{"formula": "gaseous Si5H12", "case": "name: neopentasilane", "xc": "B2GP-PLYP-D3(BJ)//ωB97X-D3(BJ)", "remark": "not checked against measurements", "EA (adiabatic) [eV]": 0.09, "anion vertical electron detachment energy (VEDE) [eV]": 1.35}